Computed values

PBEsol ΔSCF on r2SCAN+rVV10 geometries predicts that an N atom (in H3N2; bonded to H and N, and to In of the surface) of the adsorbed product of the step N2H4 → NHNH2* + H* (N2H4 dissociates at a bond to H) on clean InAs(110) slab (surface concentration Γ = 0.64 nm⁻²) (remark: its lab check passed, but had no case like this; the product may have lower forms) has a BE(N 1s) relative to E_vac of the surface prior to adsorption (single-line experimental calibration) of 402.62 eV. r2SCAN with HSE06 band edges predicts that N at the O position in rhombohedral BaTiO₃ (remark: a charge may not be stable; this method missed its lab check on levels) has an E_ZPL (electron capture, initial charge 0) of 2.29 eV, a Franck–Condon relaxation energy on electron trapping by the 0 charge state of 1.11 eV, an avg. phonon energy (e⁻ capture at q = 0) of 57 meV, a lower limit on the Huang–Rhys factor for electron capture by a center of charge 0 of 19.4, a classical energy barrier to non-radiative electron capture by the defect in charge state 0 of 0.32 eV and an emission FWHM at 300 K for electron capture in charge state 0 of 0.66 eV. LAK on r2SCAN geometries predicts that an O atom (bonded to 3 In and 1 Zn; to 2 In and 1 Zn without the defect; 2.77 Å from the defect) at an O vacancy holding one H (charge +1; as H on metal; the missing O was bonded to 2 In and 2 Zn; nearest metals In at 1.9 Å, Zn at 2.0 Å, Zn at 2.4 Å, In at 2.6 Å and Ga at 3.5 Å) in amorphous indium gallium zinc oxide with an atomic ratio of In:Ga:Zn = 5:1:3 (remark: such values missed their lab check; a learned potential made the glass) has a C_Q (e²qQ/h) of ¹⁷O of 1.87 MHz. transition-state theory on RPBE//r2SCAN+rVV10 predicts that the etch step HCl(g) → Cl (on 1 Zn) + H (on 1 S), with the surface's Zn-S parted (HCl splitting its H-Cl bond, starting over Zn and S) on bare zinc-blende ZnS(110) (in-plane cell area of 1.22 nm²) (remark: not checked against measurements; a lower path may exist) has a log10 of the forward rate per vacant site (s⁻¹) from the gas at a reactant partial pressure of 1 Torr and 25 °C of -5.0, a log10 of the forward rate per vacant site (s⁻¹) from the gas at a reactant partial pressure of 1 Torr and 250 °C of -1.7 and a log10 of the forward rate per vacant site (s⁻¹) from the gas at a reactant partial pressure of 1 Torr and 600 °C of 0.3. r2SCAN+rVV10 predicts that Ti-site co-substituted BaTiO₃ perovskite (1 Zn + 2 Ta, 8-f.u. cell) (lowest-energy config. found, stress = 0, SG Cm) (remark: not checked against measurements) has a mean bond distance around Ti of 1.948 angstrom, a shortest Ti–X bond (X = any bonded atom) of 1.826 angstrom, an effective number of nearest neighbors around Ti of 5.1, a greatest distance of any Ti atom from its ideal site of 0.21 angstrom and a greatest distance of any O atom from its ideal site of 0.15 angstrom. r²SCAN predicts that a Cl interstitial in NbC (space group Fm3̄m) (Cl on the C site with the host atom pushed off it, p(HCl) = p(H₂) = 1 bar, assuming no compound formation) (remark: not checked against measurements; the defect's cell may have distorted, which slightly raises its energy; the small cell strains the interstitial, raising its energy) has a common logarithm of the equilibrium Cl-to-host atom ratio in solid solution at 100 °C of -106.9, a common logarithm of the equilibrium Cl-to-host atom ratio in solid solution at 400 °C of -61.0 and a common logarithm of the equilibrium Cl-to-host atom ratio in solid solution at 800 °C of -39.5. HSE06 gives interstitial H near the interface of ZrO2/SiO2 on Si(001) (1.4 Å into the amorphous SiO2 from interface 2, the first interface of SiO2 with ZrO2, bonded to 1 O at charge +1, bonded to 3 Zr at charge -1) (remark: one site in one model; its depth differs with its charge) a total spin magnetisation in charge state -1 of 0.00 μB, a nearest-neighbour distance of the H atom (H–Zr), q = -1 of 1.961 angstrom and an IAO charge of the H atom, charge state -1 of -0.27 e. RPBE at r2SCAN's lattice predicts that N at the P position paired with a H interstitial in cubic GaP (charge +1, C3v symmetry, local vibrational mode: the 3rd highest of 4, 2-fold degenerate) has a harmonic vibrational frequency (64-site supercell, single k-point) of 446 cm⁻¹. r2SCAN+rVV10 predicts that 4H-SiC(0001), with one H on each top Si atom, after replacing 12.2 H per nm² by I (0.98 nm² cell) (remark: a rebuilt layer, which a real surface needn't reach; on the hexagonally stacked one of this polytype's two terraces) has a mean Bader charge before the modification, lifted surface Si bonded to 3 I of the added atoms of 2.87 e and a mean Bader charge of lifted surface Si bonded to 3 I from the added atoms, after modification of 0.44 e. harmonic transition-state theory on rev-vdW-DF2 gives the reaction Ni(CH3N(CH3)CH2C(CH3)O)(dmap)* → Ni(dmap)* + CH3N(CH3)CH2C(CH3)O* on Al-terminated NiAl(100) (dmap: 1-dimethylamino-2-propoxide) (remark: this method missed its lab check on barriers; close to its periodic image, so may depend on the cell's size; an earlier saddle may be higher) a lg(k_fwd/s⁻¹) at 200 °C of 7.0, a lg(k_fwd/s⁻¹) at 300 °C of 8.1 and a lg(k_fwd/s⁻¹) at 400 °C of 8.8. r2SCAN+rVV10//rev-vdW-DF2 predicts that the elementary reaction cyclo[CH(SiCl₃)CHCHCHCH]_ads → cyclo[CH(SiCl₂)CHCHCHCH]_ads + Cl_ads over Si/Ti-terminated C54-type TiSi₂(131) (axis setting a < b < c) (remark: the same calculation in rev-vdW-DF2 missed its lab check) has an ETS − EIS, with the adsorbed reactant as initial state of 0.50 eV and an apparent activation energy relative to the gas-phase reactant of -1.41 eV. LC-ωPBE-D3(BJ)/SMD//B3LYP-D4 gives the aqueous cleavage of the Sn-O bond of Sn(OH)3-OGa(OH)2(H2O) (a cluster model of an oxide of In, Ga, Zn or Sn, such as IGZO or ITO) by HCl (3 further explicit waters, etchant at 1 mol/L, its parts already together, a path on which the metal first binds the new group) (remark: this method missed its lab check; includes the metal's uptake of water; the metal may hold too few waters; forms with a further bridge, which can be much lower, were left out) a Gibbs energy with respect to the infinitely separated reactants of the intermediate with the bond intact and a new group other than water coordinated to the metal at 25 °C of -110.2 kJ/mol, a ΔG‡(TS2) with respect to the separated reactants for Sn–O bond scission at 25 °C of -56.7 kJ/mol and a ΔG of the product complex vs. separated reactants (25 °C) of -94.8 kJ/mol. r2SCAN+rVV10 gives the band of the Si-O stretch of OH bonded to Si (mixed with the motion of the slab's own bonds; the higher in wavenumber of 2 such; 2 modes per cell) at the reacting site after the step O-Ru(C5H5)* + HCOOH → O-Ru(O2CH)* + CpH (earlier: RuCp2 binds at O-H and loses Cp as CpH) on hydroxylated (101) face of α-cristobalite SiO₂ with 4.9 OH nm⁻² present as single silanols (simulation cell of 1.6 nm²) (remark: the product may have lower forms) an avg. bond length (stretching bonds) of 1.616 angstrom, a longitudinal Cartesian force constant between the bonded atoms of 29.0 eV/Å² and a contribution of the assigned motion to the band of 65 %. TASK on r2SCAN+rVV10 geometries gives a short-circuited Mo(110)/HfO₂(001)/Mo(110) capacitor with a polar Pca2_1 film (8 cation planes thick, bcc Mo strained to fit the film, abrupt single-domain model, polarization counted from cubic fluorite, with 1/2 N added for each outermost cation at its top interface, polarized toward the top interface) (remark: the same calculation in HSE06 missed its lab check) an n-type Schottky barrier with polarisation pointing away from the interface of 2.34 eV, an EC − EF at the interface that the polarisation points towards of 2.31 eV, a φBp at the interface where P points from the electrode into the film of 3.48 eV and a hole Schottky barrier height with polarization pointing toward the interface of 3.52 eV. PBEsol gives a free-standing 0.79 nm thick (0001) film of Co (space group P63/mmc) (4 atomic layers, with 9.6 Cl atoms/nm² adsorbed in an ordered layer on the top face) (remark: a lower magnetic state may have been missed) a DOS at EF per conductor atom of 0.898 states/(eV atom). r2SCAN+rVV10 with HSE06 band edges predicts that H at the As position in ordered AlSb₀.₇₅As₀.₂₅ (space group P4̄3m) (alloy with an ordered atomic arrangement) (remark: spin-orbit coupling matters here, and is left out) has a (+2/0) CTL above the VBM of 0.50 eV and a (+2/0) CTL below the CBM of 0.92 eV. PBEsol on HSE06 geometries gives Al at the Ga position paired with Be at the Ga position in β-Ga₂O₃ (space group C2/m) (charge +1, spin 1, on the Ga site with 4 O at a mean 1.84 Å and the Ga site with 6 O at a mean 2.00 Å, about C1 symmetry, nucleus: Ga with 6 O at 1.92 to 2.16 Å, 2.16 Å from the atom with the most spin) (remark: the isotropic part lacks core polarization) an A_iso(⁶⁹Ga) of -23.8 MHz and an axial hyperfine coupling constant b of ⁶⁹Ga (with A∥ = a + 2b) of -0.38 MHz. DD-r2SCAN predicts that Ga on Hf's site next to a vacancy of O in HfZrO4 (space group Pc) (on the O site with 2 Hf + 1 Zr neighbours at a mean 2.11 Å, net spin 1 μB at charge 0 and 0 μB at charge -1) (remark: one charge is never the lowest (negative U); one vibration describes it poorly; such values missed their lab check) has a dimensionless Huang–Rhys coupling constant S for the defect relaxing in charge state 0 from its charge -1 geometry of 68, an energy of the effective phonon mode at charge 0, 1D configuration coordinate for the 0/-1 transition of 23 meV, a dimensionless Huang–Rhys coupling constant S for the defect relaxing in charge state -1 from its charge 0 geometry of 75, an energy of the effective phonon mode at charge -1, 1D configuration coordinate for the 0/-1 transition of 19 meV and an emission FWHM at 0 K for electron capture in charge state 0 of 0.44 eV. optB88-vdW//rev-vdW-DF2 predicts that the reaction WH2Cp2* → WHCp2* + H* on W(110) (remark: the same calculation in rev-vdW-DF2 missed its lab check; an adsorbate's ring lies on the surface, and has nearly left its metal; it probably has a faster way to split) has an ETS − EIS, with the adsorbed reactant as initial state of 0.30 eV. r2SCAN molecular dynamics gives a recoiling Ga atom in GaN (space group P63mc) (wurtzite structure, bonded to 4 N, 192-atom cell at 0 K, kicked about 3° off [10-10], 59° from pointing at a bonded neighbour, on a line that passes 0.6 Å from the N atom 3.7 Å ahead) (remark: not checked against measurements) an Ed (any lasting lattice damage) of 49.1 eV and a threshold displacement energy for Frenkel pair formation (not necessarily involving the struck atom) of 49.1 eV. HISS gives interstitial H near the Al₂SiO₅/GaN(0001) interface (1.8 Å into amorphous Al₂SiO₅ from interface 1 (Ga face, (0001), of GaN against Al₂SiO₅), bonded to 1 O at charge +1 and to 1 Si at charge -1, EF at the GaN VBM, vs. H₂ molecules) (remark: one site in one model; its depth differs with its charge; not checked against measurements) an E^f (q = +1) of -3.05 eV. transition-state theory on r2SCAN+rVV10 predicts that the reaction O-ZnMe* + H2O → O-Zn(OH)* + CH4 (co-reactant's ligand exchange; following O-H* + ZnMe2 → O-ZnMe* + CH4; the grafted Zn is bonded to two O of the surface) on amorphous InGaZnO₄ with 6.9 × 10¹⁴ OH groups/cm² (simulation cell of area 1.16 nm²) (remark: this method missed its lab check on barriers; a lower path may exist; one patch of a glass that a learned potential made; the barrier may be largely the molecule's release from another site) has a log10 of the gas-surface reaction rate per available site (s⁻¹) at a reactant partial pressure of 1 Torr and 200 °C of -1.6, a log10 of the gas-surface reaction rate per available site (s⁻¹) at a reactant partial pressure of 1 Torr and 300 °C of -1.1, a log10 of the gas-surface reaction rate per available site (s⁻¹) at a reactant partial pressure of 1 Torr and 400 °C of -0.8, a common logarithm of the rate coefficient in s⁻¹ for reaction from the adsorbed state at T = 100 °C of -4.5, a common logarithm of the rate coefficient in s⁻¹ for reaction from the adsorbed state at T = 200 °C of -1.0 and a common logarithm of the rate coefficient in s⁻¹ for reaction from the adsorbed state at T = 300 °C of 1.3. PBEsol gives randomly placed F atoms on Cu sites in CuAl (space group C2/m) (defect-to-lattice-site ratio 6.0:100, corresponding to 12% of the copper positions) (remark: many defects may have changed form on relaxing) a r.m.s. atomic displacement √⟨u²⟩ relative to the lattice sites of 0.41 angstrom and a maximum principal strain of any cell against the equal-volume ideal crystal, uncertainty up to 2 percentage points of 0.8 %. HSE06 gives La at the Hf position paired with a Li interstitial in monoclinic HfO₂ (lowest-energy configuration for each charge state) (remark: the supercell may bias an open shell's anisotropy; not checked against measurements) a formation energy shift per percent of tensile biaxial (001) strain, q = +1, at EF = EV of -242 meV/% and a formation energy strain slope, uniaxial tension ∥ [100], q = +1, EF − E_VBM = 0 of -64 meV/%.